Calculated properties

NiCuAl3 [P3m1], Si substituting for Al (next to 6 Al, 2 Cu and 3 Ni), 1 in 18; PET-OMAD-S (machine-learned potential); energy of substitution 0.4 eV